m-hafnium oxide, (W(Hf) + Sr(Hf)) complex, charge -2, spin 1, about C1 symmetry, nucleus: Hf with 7 O at 2.04 to 2.24 Å, 3.53 Å from the atom with the most spin by DD-PBE0 on HSE06 geometries (remark: hardly checked against measurements for such a metal; the isotropic part lacks core polarization) => A_iso(¹⁷⁷Hf) 4.39 MHz, axial part (A∥ − A_iso)/2 of the ¹⁷⁷Hf hyperfine tensor 0.21 MHz